When ordered Sn₀.₅Ge₀.₅S₂ [I4̄] is calculated with PBE+D3(BJ), the electron effective mass m* is 0.36 m₀.